Br-covered Si(001)-2×1, neutral C atom on Si's site, 2.36 nm² cell | r2SCAN+rVV10 | average C–host bond length in the topmost atomic layer: 1.97 angstrom | average carbon–host bond length (carbon in the second atomic layer): 1.98 angstrom | mean length of the C atom's bonds to the host (in the third atomic layer (between the dimer rows)): 2.02 Å | mean length of the C atom's bonds to the host (in the third atomic layer (under a dimer row)): 1.99 Å | mean length of the C atom's bonds to the host (in the fourth atomic layer (between the dimer rows)): 2.02 Å | mean length of the C atom's bonds to the host (in the fourth atomic layer (under a dimer row)): 1.98 Å
H-covered GaN(000-1), neutral C atom on N's site, H on three top atoms in four, 1.05 nm² cell | r2SCAN+rVV10 (remark: the polar slab has an unscreened field) | mean length of the C atom's bonds to the host (in the top atomic layer (a covered site)): 1.93 Å | mean length of the C atom's bonds to the host (in the top atomic layer (a threefold site)): 1.91 Å | bond length averaged over all bonds from a third-atomic-layer C atom to the host lattice: 1.96 angstrom | mean length of the C atom's bonds to the host (in the fifth atomic layer): 1.97 Å
adsorbate-free GaP(001) in the 2×4 mixed-dimer structure, neutral C atom on P's site, 2.36 nm² supercell | r2SCAN+rVV10 | bond length averaged over all bonds from a third-atomic-layer C atom to the host lattice: 2.02 angstrom | mean length of the C atom's bonds to the host (in the fifth atomic layer): 2.01 Å | mean length of the C atom's bonds to the host (in the seventh atomic layer): 2.02 Å
clean Si(001)-2×1 terminated by a monolayer of Sb, reaction C (adatom) + Sb (top layer) → C (top layer) + Sb (adatom) (incorporation of an adatom), 2.36 nm² supercell | r2SCAN+rVV10 (remark: includes a rearrangement of the surface) | mean bond length ⟨d(C–host)⟩ for C in the first surface layer: 1.94 angstrom